1. NaAsF4 (space group Cmcm): HSE06@PBE calculated smallest direct gap 6.092 eV